First-principles data

r2SCAN+D3(BJ) run on SiP (C2/m, No. 12) finished: smallest separation between any silicon atom and another atom = 2.251 Å